DFT results

formula	symmetry	method	rms displacement at 298 K (Al, c) [Å]	rms displacement at 298 K (Al, perpendicular to c) [Å]	rms displacement at 298 K (Ta, c) [Å]	rms displacement at 298 K (Ta, perpendicular to c) [Å]	rms displacement at 298 K (O, c) [Å]	rms displacement at 298 K (O, perpendicular to c) [Å]
AlTaO₄ (aluminum tantalate)	I4₁/a	r2SCAN meta-GGA	0.078	0.058	0.049	0.055	0.069	0.071